DFT results

Ga2O3 in the amorphous state, 108 O atoms, quenched sample no. 5, free of defects by r²SCAN (remark: such values missed their lab check; a learned potential made the glass) => overall mean magnitude of the ¹⁷O NMR quadrupolar coupling C_Q 5.17 MHz, magnitude of the ¹⁷O quadrupole coupling constant C_Q averaged over the 6 atoms with 2 metal nearest neighbors 5.40 MHz, magnitude of the ¹⁷O quadrupole coupling constant C_Q averaged over the 94 atoms with 3 metal nearest neighbors 5.37 MHz, magnitude of the ¹⁷O quadrupole coupling constant C_Q averaged over the 8 atoms with 4 metal nearest neighbors 2.66 MHz
amorphous indium-zinc oxide (1:3 In:Zn), 81 O atoms, quenched sample no. 7, free of defects by r²SCAN (remark: such values missed their lab check; a learned potential made the glass) => overall mean magnitude of the ¹⁷O NMR quadrupolar coupling C_Q 2.56 MHz, magnitude of the ¹⁷O quadrupole coupling constant C_Q averaged over the 7 atoms with 3 metal nearest neighbors 3.81 MHz, magnitude of the ¹⁷O quadrupole coupling constant C_Q averaged over the 72 atoms with 4 metal nearest neighbors 2.46 MHz